Calculated properties

monoclinic InGaZnO4 in P2/m, N at an interstitial site, Ga and Zn ordered in rows, charge 0, C1 but nearly Cs symmetry, local vibrational mode: the 2nd highest of 2, an asymmetric Ga-N-In stretch | RPBE at r²SCAN's lattice (remark: its lab check passed, but had no case like this) | harmonic wavenumber 739 cm-1
(101) face of alpha-cristobalite SiO2 carrying 4.9 hydroxyls per square nanometre as single silanols, C atom (in C2H7O2Si; bonded to 3 H and Si; one of 2 alike) of the adsorbed product of the step O-SiMe2(NMe2)* + H2O2 → O-SiMe2(OOH)* + HNMe2 (earlier: SiMe2(NMe2)2 binds at O-H and loses NMe2 as HNMe2), coverage 0.61 per nm² | r²SCAN ΔSCF on r²SCAN+rVV10 geometries (remark: not checked against measurements; the product may have lower forms) | core-level C 1s binding-energy shift (relative to C bonded to 3 H and Si in gaseous SiMe2(NMe2)2) 0.41 eV | initial-state part of the C 1s shift (relative to C bonded to 3 H and Si in gaseous SiMe2(NMe2)2) 0.76 eV | final-state (screening) part of the C 1s shift (relative to C bonded to 3 H and Si in gaseous SiMe2(NMe2)2) -0.35 eV